Calculated properties

DFT (r2SCAN) run on BaPb₃O₄ in No. 190 finished: ⟨q_Bader⟩(Ba) = 1.59 e, ⟨q_Bader⟩(Pb) = 1.15 e, ⟨q_Bader⟩(O) = -1.26 e
r2SCAN+rVV10 run on Sc₂HfSb₃ in No. 139 finished: ⟨q_Bader⟩(Sc) = 1.56 e, ⟨q_Bader⟩(Hf) = 1.59 e, ⟨q_Bader⟩(Sb) = -1.57 e
DFT (r2SCAN) run on antiperovskite Pr₃AlC finished: ⟨q_Bader⟩(Pr) = 1.31 e, ⟨q_Bader⟩(Al) = -1.93 e, ⟨q_Bader⟩(C) = -2.01 e
r2SCAN+rVV10 run on Ga2S3 in Cmc21 finished: ⟨q_Bader⟩(Ga) = 1.35 e, ⟨q_Bader⟩(S) = -0.90 e
DFT (r2SCAN) run on Y₄Ga₂N in No. 139 finished: ⟨q_Bader⟩(Y) = 1.60 e, ⟨q_Bader⟩(Ga) = -2.20 e, ⟨q_Bader⟩(N) = -2.01 e
r2SCAN+U run on RbKNpO₄ in No. 107 finished: ⟨q_Bader⟩(Rb) = 0.86 e, ⟨q_Bader⟩(K) = 0.87 e, ⟨q_Bader⟩(Np) = 2.81 e, ⟨q_Bader⟩(O) = -1.13 e
DFT (r2SCAN) run on 2-manganese tetraphosphide finished: ⟨q_Bader⟩(Mn) = 0.56 e, ⟨q_Bader⟩(P) = -0.14 e
r2SCAN+rVV10 run on BaInBi₂ in No. 15 finished: ⟨q_Bader⟩(Ba) = 1.27 e, ⟨q_Bader⟩(In) = 0.02 e, ⟨q_Bader⟩(Bi) = -0.65 e